Computed values

According to PW6B95-D3(BJ)//ωB97X-D3(BJ), the gas-phase reaction Al(CH3CH(CH3)O)(CH3)2 + Si(NH2)(OSiH3)3 → Al(NHSi(OSiH3)3)(CH3)2 + CH3CH(CH3)OH (second reactant: a molecular model of an amino group on oxide; surface modeled: silicon oxynitride) (remark: not checked against measurements; the pair has a much lower bound form, so the molecule may stay on the site instead; the new group bends back onto the metal, which a surface may not allow) has a ΔH of reaction at 298 K of 8.9 kJ/mol.

According to ωB97M-V//ωB97X-D3(BJ), the gas-phase abstraction Mo((CH3)3CN)2Cl2 + H → Mo((CH3)3CN)2Cl + HCl (remark: this method missed its lab check on transition metals' reaction enthalpies) has a ΔH of reaction at 298 K of -30.6 kJ/mol, a ΔG of reaction at 100 °C and 1 bar of -51.4 kJ/mol, a ΔG of reaction at 200 °C and 1 bar of -56.9 kJ/mol, a ΔG of reaction at 300 °C and 1 bar of -62.1 kJ/mol and a ΔG of reaction at 400 °C and 1 bar of -67.1 kJ/mol.

At the PBE0-D3(BJ)//ωB97X-D3(BJ) level, SiCl3OCH3 + CH3OH → SiCl2(OCH3)2 + HCl (gas-phase protonolysis) shows a ΔH of reaction at 298 K of -21.7 kJ/mol.

According to PBE0-D3(BJ)//ωB97X-D3(BJ), Ta(CH3O)3(NH2)2 + NH3 → Ta(CH3O)2(NH2)3 + CH3OH (gas-phase protonolysis) (remark: the same calculation in ωB97M-V missed its lab check on transition metals' reaction enthalpies) has a ΔH of reaction at 298 K of 55.4 kJ/mol.

According to ωB97M-V//ωB97X-D3(BJ), the gas-phase oxidative addition Rh(C2H4)2(acac) + CH3OH → RhH(C2H4)2(CH3O)(acac) (acac: acetylacetonate) (remark: this method missed its lab check on transition metals' reaction enthalpies) has a ΔH of reaction at 298 K of 92.3 kJ/mol, a ΔG of reaction at 100 °C and 1 bar of 153.0 kJ/mol, a ΔG of reaction at 200 °C and 1 bar of 169.4 kJ/mol, a ΔG of reaction at 300 °C and 1 bar of 185.7 kJ/mol and a ΔG of reaction at 400 °C and 1 bar of 201.9 kJ/mol.

According to PBE0-D3(BJ)//ωB97X-D3(BJ), the gas-phase ligand exchange between Ta(N(CH3)2)5 and Si2H6 yielding TaH(N(CH3)2)4 and CH3N(CH3)SiH2SiH3 (remark: not checked against measurements) has a ΔH of reaction at 298 K of 22.5 kJ/mol.

According to ωB97M-V//ωB97X-D3(BJ), the gas-phase protolysis Ti(N(CH3)2)4 + (CH3)3CNH2 → Ti((CH3)3CNH)(N(CH3)2)3 + HN(CH3)2 (remark: this method missed its lab check on transition metals' reaction enthalpies) has a ΔH of reaction at 298 K of 2.4 kJ/mol, a ΔG of reaction at 100 °C and 1 bar of 5.1 kJ/mol, a ΔG of reaction at 200 °C and 1 bar of 5.9 kJ/mol, a ΔG of reaction at 300 °C and 1 bar of 6.8 kJ/mol and a ΔG of reaction at 400 °C and 1 bar of 7.7 kJ/mol.

According to r2SCAN-D4//ωB97X-D3(BJ), the gas-phase oxidative addition RhCp + H2S → RhHCp(SH) (remark: the same calculation in ωB97M-V missed its lab check on transition metals' reaction enthalpies) has a ΔH of reaction at 298 K of -246.1 kJ/mol.